First-principles data

Fe3Si2O8 (space group P2_1/c) was studied in r²SCAN+U, where its free energy of adsorption ΔG_ads of OH equals 0.87 eV, its OER overpotential equals 1.12 V and its ΔG(OH* → O*) equals 0.76 eV. Within r²SCAN+U, Ca2V3O9 (space group Cc) is found to have a free energy of adsorption ΔG_ads of OH of 0.23 eV, an OER overpotential of 1.55 V and a ΔG(OH* → O*) of 0.65 eV. Within r²SCAN+U, MnO2 (space group I4/m) is found to have a free energy of adsorption ΔG_ads of OH of 1.13 eV, an OER overpotential of 1.02 V, a ΔG(OH* → O*) of 2.25 eV and an absolute difference between 1.6 eV and the free energy change of the OH-to-O step of 0.65 eV. maricite-type AgMnVO4 (face: (1 1 0)) was studied in r²SCAN+U, where its free energy of adsorption ΔG_ads of OH equals 1.08 eV. Within r²SCAN+U, Ca2NiTeO6 (space group P21/c) is found to have a free energy of adsorption ΔG_ads of OH of 1.18 eV, an OER overpotential of 0.93 V, a ΔG(OH* → O*) of 2.16 eV and an absolute difference between 1.6 eV and the free energy change of the OH-to-O step of 0.56 eV. Within r²SCAN+U, triclinic NiV2O6 is found to have a free energy of adsorption ΔG_ads of OH of 2.58 eV, an OER overpotential of 1.35 V, a ΔG(OH* → O*) of 2.36 eV and an absolute difference between 1.6 eV and the free energy change of the OH-to-O step of 0.76 eV. Within r²SCAN+U, inverse spinel NiFe2O4 (space group Imma) is found to have a free energy of adsorption ΔG_ads of OH of 1.69 eV, an OER overpotential of 0.75 V and a ΔG(OH* → O*) of 1.98 eV. Within DFT-r2SCAN, Fe7Ti5O18 (space group P1) is found to have a free energy of adsorption ΔG_ads of OH of -0.19 eV, an OER overpotential of 0.63 V, a ΔG(OH* → O*) of 1.86 eV and an absolute difference between 1.6 eV and the free energy change of the OH-to-O step of 0.26 eV.